Calculated properties

We ran DFT (r2SCAN) on an additional niobium atom in the amorphous ZrB2 matrix (relaxed from the largest voids, mean over sites) (remark: a learned potential made the glass) and found that its Bader charge of Nb (at the easiest hop's saddle) is 0.72 e, its Bader volume of Nb (at the easiest hop's saddle) is 15.3 Å³, its magnetic moment of Nb (at the easiest hop's saddle) is 0 μB and its distance from Nb to its nearest atom (at the easiest hop's saddle) is 2.18 Å.
When the gas-phase protolysis ZrCl3F + HF → ZrCl2F2 + HCl is calculated with ωB97M-V//ωB97X-D3(BJ) (remark: this method missed its lab check on transition metals' reaction enthalpies), the reaction enthalpy at 298 K is -25.8 kJ/mol, the Gibbs energy of reaction at 100 °C and 1 bar is -28.5 kJ/mol, the Gibbs energy of reaction at 200 °C and 1 bar is -29.4 kJ/mol, the Gibbs energy of reaction at 300 °C and 1 bar is -30.2 kJ/mol and the Gibbs energy of reaction at 400 °C and 1 bar is -31.1 kJ/mol.
We ran DD-r²SCAN on nitrogen at a substitutional site adjacent to germanium at a substitutional site in diamond (carbon) (in its lowest form at each charge) and found that its relaxation volume (charge 0) is 12.3 Å³, its slope of the formation energy with tensile biaxial strain in the (001) plane (charge 0, minimum over orientations) is -693 meV/%, its slope of the formation energy with tensile biaxial strain in the (001) plane (charge 0, maximum over orientations) is -537 meV/%, its slope of the formation energy with tensile strain under uniaxial stress along [110] (charge 0, minimum over orientations) is -434 meV/% and its slope of the formation energy with tensile strain under uniaxial stress along [110] (charge 0, maximum over orientations) is -248 meV/%.
When the ligand transfer F* + AlCl3 → Cl* + AlFCl2, which hands Cl to a top Mg atom (originally bonded to 5 F) on MgF2(110) surface (1.58 nm² cell) is calculated with r²SCAN+rVV10 (remark: not checked against measurements; the ligand ends on another atom), the reaction energy (from the separated reactants to the separated products) is 0.12 eV.